Calculated properties

bare W(110), reaction HfCl4 → HfCl3* + Cl* at a full inhibitor layer of trimethoxy(phenyl)silane (bound by SiPh(OMe)3 → SiC9H13O3* + ½ H2; 1.3 per nm²), 1.48 nm² cell, gas at 10 Pa | transition-state theory on optB88-vdW//r²SCAN+rVV10 (remark: not checked against measurements; with estimated vibrations) | log₁₀ of the net reaction rate per surface site (s⁻¹) at 150 °C, side reactions ignored: 4.2 | log₁₀ of the net reaction rate per surface site (s⁻¹) at 250 °C, side reactions ignored: 4.1 | log₁₀ of the net reaction rate per surface site (s⁻¹) at 350 °C, side reactions ignored: 3.5
pristine Mo(110), reaction TiCl4 → TiCl2* + Cl* + Cl* (in which further bonds part too), supercell area 1.12 nm², p_gas = 10 Pa | transition-state theory on optB88-vdW//r²SCAN+rVV10 (remark: r2SCAN+rVV10 missed its lab check on sticking probabilities; a higher saddle may lie on the way; an unconfirmed saddle; other bonds change too; the adsorbed molecule has a nearly broken bond; the product can fall back, so it assumes a further step that takes 1 s; the saddle may be that of another motion; with estimated vibrations) | log₁₀ of the net reaction rate per surface site (s⁻¹) at 150 °C, side reactions ignored: 0.6 | log₁₀ of the net reaction rate per surface site (s⁻¹) at 250 °C, side reactions ignored: 0.4 | log₁₀ of the net reaction rate per surface site (s⁻¹) at 350 °C, side reactions ignored: 0.2 | log₁₀ of the net reaction rate per surface site (s⁻¹) at 450 °C, side reactions ignored: 0.1
pristine Ru(0001), reaction AlMe3 → AlMe2* + Me* (AlMe3 = trimethylaluminium) at a full inhibitor layer of butanethiol (bound by BuSH → C4H9S* + ½ H2; 5.7 per nm²), less one molecule per cell,, supercell area 1.57 nm², p_gas = 10 Pa | transition-state theory on r²SCAN+rVV10 (remark: not checked against measurements; from a constrained structure, not a true saddle; the product can fall back, so it assumes a further step that takes 1 s; the top may be a constrained point on the way into the layer; with estimated vibrations) | log₁₀ of the net reaction rate per surface site (s⁻¹) at 150 °C, side reactions ignored: -0.2 | log₁₀ of the net reaction rate per surface site (s⁻¹) at 250 °C, side reactions ignored: -2.9 | log₁₀ of the net reaction rate per surface site (s⁻¹) at 350 °C, side reactions ignored: -4.7
amorphous SiO2 with 4.1 OH per nm², reaction ethanedithiol → C2H5S2* + H* (by S-H scission, opening one of the surface's Si-O bonds; ethanedithiol = 1,2-ethanedithiol), 1.45 nm² cell, gas at 10 Pa | transition-state theory on r²SCAN+rVV10 (remark: this method missed its lab check on sticking probabilities; one patch of a glass that a learned potential made; the product can fall back, so it assumes a further step that takes 1 s; the slab has a lower form) | log₁₀ of the net reaction rate per surface site (s⁻¹) at 150 °C, side reactions ignored: -9.1 | log₁₀ of the net reaction rate per surface site (s⁻¹) at 250 °C, side reactions ignored: -10.0 | log₁₀ of the net reaction rate per surface site (s⁻¹) at 350 °C, side reactions ignored: -10.6 | log₁₀ of the net reaction rate per surface site (s⁻¹) at 450 °C, side reactions ignored: -10.9